Calculated properties

1. ordered Ge0.875Si0.125 (space group R3, #146), under +1.5% shear between [0001] and [1-100]: Tersoff (force field) E(ε) − E(0) 0.561 meV per atom, shear stress component 0.576 GPa
2. Cs2SnI6 double perovskite, uniaxial [111] strain of -1%: GGA-PBE E(ε) − E(0) 0.185 meV per atom, uniaxial tensile stress (negative in compression) -0.117 GPa
3. ordered CdS0.5Se0.5 (space group P3m1, #156), ε = +1.5% along [0001], all other strain components zero: PET-OMAD-S (machine-learned potential) E(ε) − E(0) 1.559 meV per atom, uniaxial tensile stress (negative in compression) 1.264 GPa
4. K4ZnP2 (space group R-3m, #166), biaxially strained by +1.5% in the (0001) plane: PET-OMat-S (machine-learned potential) E(ε) − E(0) 1.752 meV per atom, half-trace of the in-plane stress tensor (compression negative) 0.515 GPa
5. Si6C5Ge (space group Cm, #8), under biaxial strain of -4.5% in the (010) plane, other dimensions fixed: GGA-PBEsol (remark: doubtful) E(ε) − E(0) 79.25 meV per atom
6. zinc-blende Si0.5Ge0.5, biaxially strained by +0.8% in the (110) plane: MS2 E(ε) − E(0) 1.936 meV per atom, half-trace of the in-plane stress tensor (compression negative) 1.613 GPa
7. In2Ga2P3Sb (space group Amm2), +4.5% shear strain between [001] and [010]: PET-OMat-S (machine-learned potential) E(ε) − E(0) 6.511 meV per atom, shear stress component 1.812 GPa
8. GeSi2N4 (space group Pm, #6), uniaxial [010] strain of -2%: GFN1-xTB (tight binding) E(ε) − E(0) 4.549 meV per atom, uniaxial tensile stress (negative in compression) -6.239 GPa
9. 3R-MoSSe, biaxially strained by -2% in the (0001) plane: optB88-vdW E(ε) − E(0) 11.82 meV per atom, half-trace of the in-plane stress tensor (compression negative) -4.901 GPa
10. SiO2 (space group P1, #1), biaxially strained by +0.5% in the (001) plane: PET-MAD-S 1.6 (machine-learned potential) E(ε) − E(0) 0.264 meV per atom, half-trace of the in-plane stress tensor (compression negative) 0.503 GPa
11. brookite TiO2 (space group Pbca), -0.5% uniaxial strain along [010]: GFN1-xTB (tight binding) E(ε) − E(0) 0.135 meV per atom, uniaxial tensile stress (negative in compression) -0.906 GPa
12. LuGa3O6 (space group Cm), +2.4% biaxial strain in the (010) plane, other dimensions held: GGA-PBE E(ε) − E(0) 12.69 meV per atom, half-trace of the in-plane stress tensor (compression negative) 7.002 GPa